## non-crystalline InGaZnO4 formed by cooling at 3 kelvin per picosecond, O atom (bonded to 1 In, 1 Ga and 1 Zn at 1.82 to 2.13 Å), defect-free, quenched sample 3
DFT-r2SCAN results
remark: such values missed their lab check; a learned potential made the glass
¹⁷O quadrupole coupling constant (C_Q): 4.57 MHz
ηQ: 0.65

## adsorbate-free AlAs(110), reaction CBr4(g) → CBr3* + Br* (dissociative adsorption; CBr3 goes to the As atom and Br to the Al atom) at two bonded surface atoms (bare Al and bare As), 1.36 nm² cell
r2SCAN+rVV10 results
remark: not checked against measurements
adsorption energy before reaction (negative if bound): -0.76 eV
energy of reaction, from isolated reactants to product: -2.76 eV

## perovskite SrTiO3 with 3 Ba for Sr in 4 formula units, lowest arrangement found, (001) film at +3% biaxial strain, space group Pmm2, pseudocubic axes a ≤ b
r2SCAN+rVV10 results
remark: this method missed its lab check; for one orientation of the dopants; the cell is polar, so this may be a frozen ferroelectric's response; r2SCAN+rVV10 missed a lab check of how strain shifts anatase's soft mode; omits the quantum motion that keeps real SrTiO3 non-polar
soft phonon frequency for polarization along a: 150 1/cm
soft phonon frequency for polarization along b: 150 1/cm
c-axis soft-mode frequency: 198 1/cm
soft-mode dielectric strength normalised to the sum over all polar phonons (E ∥ a): 0.20
soft-mode fraction of the ionic dielectric constant along b: 0.20
relative contribution of the soft mode to the lattice dielectric constant along c: 0.79

## monoclinic HfZrO4 (#7), point defect Fe(Hf), polar orthorhombic phase, Hf and Zr in alternate (001) planes, charge -1, spin 5/2, about C1 symmetry, nucleus: O with 2 Zr at 2.10 to 2.23 Å, 1 Fe at 2.17 Å and 1 Hf at 2.24 Å, 2.17 Å from the atom with the most spin
DD-PBE0 on HSE06 geometries results
isotropic hyperfine interaction with the oxygen-17 nucleus: -8.57 MHz
¹⁷O anisotropic HFCC A_aniso (A∥ = A_iso + 2A_aniso): -2.73 MHz
¹⁷O NQCC: -1.71 MHz
site spin magnetisation (Voronoi-cell integration): 0.085 electrons

## a 6-atom Co cluster on Cu(111), lowest form found, unreacted with the surface
r2SCAN+rVV10 results
remark: this method missed its lab check; the reference is hcp Co, though this method puts fcc lower
ΔE per atom relative to bulk metal: 1.15 eV

## alpha-Al2O3, point defect Cr(Al), neutral, 3 unpaired electrons, 1e20 defects/cm³
HSE06 (partly with r2SCAN force constants) + T-matrix and Boltzmann transport results
remark: the same calculation in r2SCAN missed its lab check; leaves out scattering by the defect's spin or reorientation
mean phonon relaxation rate due to defect scattering at 2 THz: 0.12 ns⁻¹
mean phonon relaxation rate due to defect scattering at 3 THz: 0.64 ns⁻¹
mean phonon relaxation rate due to defect scattering at 4 THz: 2.2 ns⁻¹
mean phonon relaxation rate due to defect scattering at 6 THz: 16 ns⁻¹
mean phonon relaxation rate due to defect scattering at 8 THz: 36 ns⁻¹
mean phonon relaxation rate due to defect scattering at 12 THz: 42 ns⁻¹

## Si(110), with one F on each top Si atom, etch step (*Si)(*SiF)SiF2 + H(g) → (*Si)SiHF2 + *SiF• (H• breaking the Si-Si chain bond; once the site has reacted with 1 F2), 1.25 nm² cell
r2SCAN+rVV10 results
zero-point vibrational energy (ZPVE) contribution to the reaction energy from isolated reactants to product: 0.22 eV

## cubic Al (#225), Cu_Al-B_i pair, 108-site supercell, 3.59 Å apart, sharing 3 host neighbours, B beside 6 Al
PBEsol on rescaled r2SCAN geometries results
remark: not checked against measurements; takes r2SCAN's k-mesh correction, which is too large for this functional; may not be converged with the k-mesh
Eb (positive if bound): 0.059 eV

## α-CaF2, point defect Zr(Ca)
r2SCAN with HSE06 band edges results
remark: less sure for a partly filled d or f shell; the host's gap may be too narrow
(2+/+) defect level above the top of the valence band: 6.10 eV
(2+/+) defect level below the bottom of the conduction band: 3.34 eV
(+/0) defect level above the top of the valence band: 7.45 eV
(+/0) defect level below the bottom of the conduction band: 2.00 eV

## bare W(100) slab, one impact of a neutral 25 eV He atom, incident along the normal, on a line that passes 1.36 Å from W at the top and 1.23 Å from W 1.5 Å below the top, slab at 0 K, depths below the host's highest atom, negative above it
r2SCAN molecular dynamics results
remark: one trajectory, not a mean
E_kin,proj(t = 0.4 fs): 24.96 eV
E_kin,proj(t = 2.2 fs): 24.87 eV
E_kin,proj(t = 4.1 fs): 24.63 eV
E_kin,proj(t = 6 fs): 23.90 eV
E_kin,proj(t = 8 fs): 21.45 eV
E_kin,proj(t = 10 fs): 19.60 eV

## gaseous IrOI2, name: diiodooxoiridium
B2GP-PLYP-D3(BJ)//ωB97X-D3(BJ) results
remark: not checked against measurements
vertical IE: 8.66 eV
adiabatic electron affinity EA_ad: 2.70 eV

## InGaZnO4 (R3m) with Ta on 25% of the Ga sites (3.1×10²¹ cm⁻³), crystal with Ga and Zn in separate layers, periodic array of neutral dopants, at the undoped r2SCAN lattice, site symmetry 3m
DFT-r2SCAN results
remark: not checked against measurements
⟨dNN⟩ around Ta: 1.949 angstrom
shortest nearest-neighbour bond length at the tantalum atom: 1.911 angstrom
longest bond length around Ta: 2.027 angstrom
off-centre displacement of tantalum: 0.01 angstrom
total spin moment per impurity: 0.60 μB
mean nearest-neighbour distance at the substitution site in the pristine host: 1.932 angstrom